When neutral H in an interstitial position in Sr2Mg5Si3 [P4mm, tetragonal] (30-atom cell, from the pure elements) is calculated with DFT (PBEsol), the energy of formation is -0.3 eV.